RuAl (Pm-3m), N trapped at a vacancy of Al by PBEsol on rescaled r²SCAN geometries (remark: not checked against measurements; the lone vacancy reconstructs, with one Ru atom moved from its own site to a site of Al) → log₁₀(N_vac/N_host) for a trapped N fraction of 0.5 at T = 100 °C -8.5, log₁₀(N_vac/N_host) for a trapped N fraction of 0.5 at T = 400 °C -4.8, log₁₀(N_vac/N_host) for a trapped N fraction of 0.5 at T = 800 °C -3.1
intermetallic CuAl2 (I4/mcm), N at a vacancy trap on the Al sublattice by r²SCAN (remark: not checked against measurements) → log₁₀(N_vac/N_host) for a trapped N fraction of 0.5 at T = 100 °C -4.1, log₁₀(N_vac/N_host) for a trapped N fraction of 0.5 at T = 400 °C -2.6, log₁₀(N_vac/N_host) for a trapped N fraction of 0.5 at T = 800 °C -1.9
intermetallic RhAl (Pm-3m), N at a vacancy trap on the Rh sublattice by RPBE on rescaled r²SCAN geometries (remark: not checked against measurements) → log₁₀(N_vac/N_host) for a trapped N fraction of 0.5 at T = 100 °C -29.3, log₁₀(N_vac/N_host) for a trapped N fraction of 0.5 at T = 400 °C -16.3, log₁₀(N_vac/N_host) for a trapped N fraction of 0.5 at T = 800 °C -10.3
intermetallic OsAl (Pm-3m), N at a vacancy trap on the Al sublattice by PBEsol on rescaled r²SCAN geometries (remark: not checked against measurements; the lone vacancy reconstructs, with one Os atom moved from its own site to a site of Al) → log₁₀(N_vac/N_host) for a trapped N fraction of 0.5 at T = 100 °C -10.2, log₁₀(N_vac/N_host) for a trapped N fraction of 0.5 at T = 400 °C -5.8, log₁₀(N_vac/N_host) for a trapped N fraction of 0.5 at T = 800 °C -3.7
intermetallic Ru2Al3 (I4/mmm), N at a vacancy trap on the Ru sublattice by RPBE on rescaled r²SCAN geometries (remark: not checked against measurements) → log₁₀(N_vac/N_host) for a trapped N fraction of 0.5 at T = 100 °C -15.7, log₁₀(N_vac/N_host) for a trapped N fraction of 0.5 at T = 400 °C -8.9, log₁₀(N_vac/N_host) for a trapped N fraction of 0.5 at T = 800 °C -5.8
RhSi (Pnma), N trapped at a vacancy of Si by r²SCAN (remark: not checked against measurements) → log₁₀(N_vac/N_host) for a trapped N fraction of 0.5 at T = 100 °C -15.9, log₁₀(N_vac/N_host) for a trapped N fraction of 0.5 at T = 400 °C -9.2, log₁₀(N_vac/N_host) for a trapped N fraction of 0.5 at T = 800 °C -6.1
TiSi2 (Fddd), N trapped at a vacancy of Ti by r²SCAN (remark: not checked against measurements) → log₁₀(N_vac/N_host) for a trapped N fraction of 0.5 at T = 100 °C -10.1, log₁₀(N_vac/N_host) for a trapped N fraction of 0.5 at T = 400 °C -5.9, log₁₀(N_vac/N_host) for a trapped N fraction of 0.5 at T = 800 °C -4.0
tantalum carbide (TaC) (Fm-3m), N at a vacancy trap on the Ta sublattice by r²SCAN (remark: not checked against measurements) → log₁₀(N_vac/N_host) for a trapped N fraction of 0.5 at T = 100 °C -37.5, log₁₀(N_vac/N_host) for a trapped N fraction of 0.5 at T = 400 °C -21.3, log₁₀(N_vac/N_host) for a trapped N fraction of 0.5 at T = 800 °C -13.9
intermetallic TiAl (P4/mmm), N at a vacancy trap on the Al sublattice by PBEsol on rescaled r²SCAN geometries (remark: not checked against measurements; run without spin, though r2SCAN would give the crystal moments) → log₁₀(N_vac/N_host) for a trapped N fraction of 0.5 at T = 100 °C -9.3, log₁₀(N_vac/N_host) for a trapped N fraction of 0.5 at T = 400 °C -5.4, log₁₀(N_vac/N_host) for a trapped N fraction of 0.5 at T = 800 °C -3.6
Co (Fm-3m), N trapped at a vacancy, ferromagnetic by r²SCAN on rescaled RPBE geometries (remark: not checked against measurements; this functional tends to overestimate metals' moments) → log₁₀(N_vac/N_host) for a trapped N fraction of 0.5 at T = 100 °C -9.1, log₁₀(N_vac/N_host) for a trapped N fraction of 0.5 at T = 400 °C -5.4, log₁₀(N_vac/N_host) for a trapped N fraction of 0.5 at T = 800 °C -3.7
Nb (Im-3m), N bound to a monovacancy by r²SCAN (remark: not checked against measurements) → log₁₀(N_vac/N_host) for a trapped N fraction of 0.5 at T = 100 °C -4.8, log₁₀(N_vac/N_host) for a trapped N fraction of 0.5 at T = 400 °C -3.1, log₁₀(N_vac/N_host) for a trapped N fraction of 0.5 at T = 800 °C -2.3
intermetallic IrAl (Pm-3m), N at a vacancy trap on the Ir sublattice by r²SCAN (remark: not checked against measurements; the real crystal is probably full of vacancies, unlike this ideal one) → log₁₀(N_vac/N_host) for a trapped N fraction of 0.5 at T = 100 °C -33.7, log₁₀(N_vac/N_host) for a trapped N fraction of 0.5 at T = 400 °C -18.6, log₁₀(N_vac/N_host) for a trapped N fraction of 0.5 at T = 800 °C -11.6
Fe (Im-3m), N bound to a monovacancy, FM by PBEsol on rescaled RPBE geometries (remark: not checked against measurements) → log₁₀(N_vac/N_host) for a trapped N fraction of 0.5 at T = 100 °C -16.4, log₁₀(N_vac/N_host) for a trapped N fraction of 0.5 at T = 400 °C -9.2, log₁₀(N_vac/N_host) for a trapped N fraction of 0.5 at T = 800 °C -5.8
nickel silicide (Ni3Si) (Pm-3m), N at a vacancy trap on the Si sublattice by PBEsol on rescaled r²SCAN geometries (remark: not checked against measurements) → log₁₀(N_vac/N_host) for a trapped N fraction of 0.5 at T = 100 °C -15.6, log₁₀(N_vac/N_host) for a trapped N fraction of 0.5 at T = 400 °C -9.4, log₁₀(N_vac/N_host) for a trapped N fraction of 0.5 at T = 800 °C -6.5
Cu (Fm-3m), N bound to a monovacancy by r²SCAN+rVV10 on rescaled r²SCAN geometries (remark: not checked against measurements) → log₁₀(N_vac/N_host) for a trapped N fraction of 0.5 at T = 100 °C -6.4, log₁₀(N_vac/N_host) for a trapped N fraction of 0.5 at T = 400 °C -3.9, log₁₀(N_vac/N_host) for a trapped N fraction of 0.5 at T = 800 °C -2.8
Ir (Fm-3m), N bound to a monovacancy by r²SCAN+rVV10 on rescaled r²SCAN geometries (remark: not checked against measurements) → log₁₀(N_vac/N_host) for a trapped N fraction of 0.5 at T = 100 °C -13.8, log₁₀(N_vac/N_host) for a trapped N fraction of 0.5 at T = 400 °C -8.1, log₁₀(N_vac/N_host) for a trapped N fraction of 0.5 at T = 800 °C -5.4
intermetallic TiAl3 (I4/mmm), N at a vacancy trap on the Al sublattice, energetically most favorable Al site by PBEsol on rescaled r²SCAN geometries (remark: not checked against measurements) → log₁₀(N_vac/N_host) for a trapped N fraction of 0.5 at T = 100 °C -13.6, log₁₀(N_vac/N_host) for a trapped N fraction of 0.5 at T = 400 °C -7.9, log₁₀(N_vac/N_host) for a trapped N fraction of 0.5 at T = 800 °C -5.3